First-principles data

DFT (LDA) predicts that ordered MnIn0.5Ga0.5 (space group P4/mmm, #123) has a calculated band gap of 0.00 eV. r²SCAN+D3(BJ) gives niobium disulphide (space group P-6m2, #187) (2 GPa) a volume of 19.9 Å³ per atom. DFT-r2SCAN gives GaMn2Mo (space group Fm-3m, #225) (remark: doubtful) a net magnetic moment of 1.36 μB per atom. DFT-PBEsol gives ordered MgS0.5Se0.5 (space group I41/amd, #141) a formation energy of -1.37 eV per atom.